Simulation summary

- SiGe5N8 [Pm, no. 6], sheared by +5.4% between the [001] and [010] axes: TASK computed electronic band gap 3.93 eV
- CrCo [R-3m]: MACE-MPA-0 (machine-learned potential) ΔE relative to P4/mmm 106.5 meV atom⁻¹
- Ga2B3As3Sb2 [Imm2, no. 44], with the lattice vectors of Al2B3As3Sb2: SG4 mean density of states in a window of roughly ±0.2 eV centred on E_F 0.110 states/eV per atom
- Bi7SbTe12 [Pm]: r2SCAN+D3(BJ) crystallographic density D_x 7.417 g/cm^3, nearest-neighbor distance averaged over all atoms 2.964 Å, lattice parameter a 12.31 Å, unit-cell parameter b 4.335 Å, c 13.07 Å, β angle of the conventional unit cell 90.14 deg
- Sn3Mg3Se2Te4 [C2/m, no. 12]: PBEsol V/N 27.1 Å^3/atom
- Cs3H2F [Cmcm, no. 63]: PET-MAD-S 1.6 (machine-learned potential) enthalpy of formation -1.11 eV/atom
- Sn3GeO8 [Pmmm]: mBJ computed E_g (direct) 2.491 eV
- Y2Si2O7 [Fd-3m, no. 227]: optB88-vdW computed electronic band gap 4.95 eV